Calculated properties

* NaFe4In5Mo6O32 in P1: r²SCAN+U bulk modulus B 82 GPa